Relaxed structures from a DFT study of the aqueous cleavage of the Si-C bond of Si(OH)3-CH3 (a cluster model of a low-k organosilicate) by acid hydrolysis with H3O⁺; 6 further explicit waters

They can include metastable forms and fragments. Learned potentials proposed many of the starting structures.

The reactants' complex (1 C, 21 H, 10 O and 1 Si atoms, charge +1, singlet), relaxed in B3LYP-D4 in a continuum of water:
33
pbc="F F F"
O 1.183 -2.132 0.084
Si 1.67 -0.65 -0.423
O 0.532 -0.077 -1.483
O 1.797 0.411 0.842
C 3.315 -0.802 -1.233
O -2.905 -0.914 -0.068
O -0.485 2.397 -0.936
O -0.353 0.251 2.525
O -1.662 -1.418 -2.365
O -2.003 1.313 0.84
O 1.729 3.136 0.362
O -1.107 -2.16 1.599
H 0.345 -2.209 0.602
H 0.182 0.84 -1.372
H 1.083 0.397 1.526
H 4.059 -1.232 -0.544
H 3.675 0.187 -1.557
H 3.252 -1.45 -2.122
H -3.866 -1.028 -0.122
H -2.41 0.464 0.429
H -2.531 -1.138 -0.97
H 0.308 2.834 -0.517
H -0.859 3.02 -1.577
H -0.368 0.453 3.473
H -0.624 -0.698 2.419
H -1.461 -2.36 -2.479
H -0.804 -0.999 -2.102
H -1.438 1.78 0.126
H -1.366 0.985 1.564
H 1.911 2.185 0.552
H 2.469 3.432 -0.189
H -1.397 -2.96 2.063
H -1.87 -1.858 1.052

The products' complex (1 C, 21 H, 10 O and 1 Si atoms, charge +1, singlet), relaxed in B3LYP-D4 in a continuum of water:
33
pbc="F F F"
O -0.283 1.794 -4.162
Si 0.172 1.123 -2.742
O 1.519 0.182 -2.932
O -0.959 0.139 -2.109
C -0.512 0.509 4.099
O -2.029 0.702 0.369
O 0.442 1.694 0.841
O 2.168 -1.658 -1.026
O 1.244 -0.747 1.187
O 0.434 2.421 -1.799
O -0.539 -2.391 -1.468
O -1.142 -1.721 1.2
H -0.471 1.211 -4.913
H 0.609 2.317 1.565
H 0.331 -1.202 1.269
H -0.906 0.68 5.111
H -1.315 0.649 3.361
H 0.298 1.224 3.894
H 2.291 0.568 -3.375
H -2.902 1.123 0.403
H -1.813 0.576 -0.586
H 1.031 0.243 1.071
H 0.435 -2.424 -1.383
H 3.082 -1.981 -1.063
H 2.071 -0.984 -1.742
H -0.122 -0.516 4.023
H 1.669 -1.088 0.318
H 0.523 2.263 -0.829
H -0.53 1.498 0.852
H -0.85 -2.357 -0.539
H -0.781 -0.835 -1.93
H -1.515 -2.128 1.997
H -1.648 -0.886 1.036

An intermediate (1 C, 21 H, 10 O and 1 Si atoms, charge +1, singlet), relaxed in B3LYP-D4 in a continuum of water:
33
pbc="F F F"
O 2.096 1.101 1.529
Si 0.722 1.652 1
O -0.222 2.403 1.993
O 0.367 1.641 -0.538
C -0.757 -0.786 1.812
O 1.845 -2.652 0.178
O -2.496 1.624 -1.017
O -2.558 -1.17 -1.041
O 3.334 -0.468 -0.026
O 0.08 -1.91 -1.765
O 1.807 0.348 -2.165
O -2.588 2.85 1.37
H 2.677 0.481 0.931
H -1.239 2.624 1.754
H 2.247 -3.488 -0.103
H -1.702 -0.245 1.942
H -0.941 -1.869 1.78
H -0.07 -0.566 2.64
H 0.952 1.154 -1.245
H 0.543 -1.098 -2.049
H 1.153 -2.451 -0.505
H -1.53 1.734 -1.099
H -2.612 0.646 -0.994
H -3.19 -1.541 -1.677
H -2.808 -1.561 -0.188
H 2.879 -1.357 0.076
H 4.284 -0.613 0.106
H -0.82 -1.626 -1.496
H -0.314 -0.532 0.832
H 2.174 0.832 -2.922
H 2.568 0.065 -1.605
H -3.19 2.409 1.992
H -2.691 2.368 0.499

An intermediate (1 C, 21 H, 10 O and 1 Si atoms, charge +1, singlet), relaxed in B3LYP-D4 in a continuum of water:
33
pbc="F F F"
O -2.739 -0.896 0.817
Si -1.515 -1.271 -0.118
O -0.803 -0.303 -1.087
O -1.17 -2.812 0
C 0.596 -0.414 2.044
O 2.418 2.037 0.018
O 3.435 -0.304 -0.824
O -3.762 1.499 0.998
O -1.435 2.98 1.251
O 0.795 -3.748 -1.357
O 1.392 -1.286 -2.364
O -0.026 2.099 -0.704
H -3.134 0.032 0.866
H -0.346 1.139 -0.867
H -0.399 -3.219 -0.543
H -0.078 -1.242 2.315
H 0.02 0.501 1.845
H 1.195 -0.68 1.162
H 2.483 2.042 0.985
H 2.829 1.176 -0.272
H -4.27 1.758 0.211
H 2.752 -0.669 -1.439
H 4.236 -0.203 -1.361
H -4.386 1.571 1.74
H 1.27 -0.233 2.894
H -1.026 2.717 2.091
H -2.29 2.489 1.216
H 0.504 -4.378 -2.035
H 0.576 -0.862 -1.995
H 1.102 -2.946 -1.852
H 1.387 -1.098 -3.315
H -0.576 2.465 0.082
H 0.964 2.061 -0.402
